Computed values

When CeGa (#63) (-2% (001) biaxial strain) is calculated with DFT (PBEsol), the mean Fermi speed is 0.732 10⁵ m/s, the spin polarization near EF is 71.22 %, the maximum local spin moment is 0.574 μB, the E_strained − E_unstrained is 7.043 meV/atom and the average of the two in-plane principal stresses (tension taken as positive) is -2.481 GPa.
We ran r2SCAN meta-GGA on auricupride (AuCu3) (remark: doubtful) and found that its mean Fermi speed is 8.790 10⁵ m/s.
When alpha-Ta2C (#164) (-1.5% (10-10) biaxial strain) is calculated with HSE06 hybrid DFT (remark: doubtful), the mean Fermi speed is 5.197 10⁵ m/s.
When TiGe (#65) (in the TiSi lattice) is calculated with r2SCAN meta-GGA (remark: doubtful), the mean Fermi speed is 4.629 10⁵ m/s.
When Sn3Ga (#221) is calculated with HSE06 hybrid DFT (remark: doubtful), the mean Fermi speed is 9.226 10⁵ m/s.
We ran MS-PBEl on Tl2AgSb (#38) (remark: doubtful) and found that its mean Fermi speed is 7.973 10⁵ m/s.
When LaNiO2 (#166) is calculated with MGGAC, the mean Fermi speed is 0.691 10⁵ m/s and the maximum local spin moment is 0.894 μB.
When V2C (#164) is calculated with r2SCAN meta-GGA (remark: doubtful), the mean Fermi speed is 2.221 10⁵ m/s.
When RuPd3 (#221) (in the FePd3 lattice) is calculated with LAK (remark: doubtful), the mean Fermi speed is 3.363 10⁵ m/s.
When AuAgIn2 (#156) (at p = 4 GPa) is calculated with r2SCAN meta-GGA (remark: doubtful), the mean Fermi speed is 10.13 10⁵ m/s.
When Ru2CuAl (#123) is calculated with optPBE-vdW (remark: doubtful), the mean Fermi speed is 3.647 10⁵ m/s.
We ran r2SCAN meta-GGA on hcp Mg (P63/mmc) (+3% biaxial strain in the (0001) plane, other dimensions held) and found that its mean Fermi speed is 10.33 10⁵ m/s and its average of the two in-plane principal stresses (tension taken as positive) is 2.685 GPa.
We ran HISS+SOC on Ag2NiAu (#123) (at p = 6 GPa) and found that its mean Fermi speed is 8.825 10⁵ m/s.
When PuIn3 (Pm-3m) is calculated with LDA (VWN) (remark: not the ground state), the mean Fermi speed is 1.485 10⁵ m/s.
When PdIn (Pm-3m) (+3% biaxial strain in the (111) plane) is calculated with r2SCAN meta-GGA (remark: doubtful), the mean Fermi speed is 10.42 10⁵ m/s and the E_strained − E_unstrained is 18.81 meV/atom.
When TiNi2Pt (#123) (-3% (001) biaxial strain) is calculated with DFT (PBEsol), the mean Fermi speed is 3.198 10⁵ m/s, the E_strained − E_unstrained is 29.25 meV/atom and the average of the two in-plane principal stresses (tension taken as positive) is -12.96 GPa.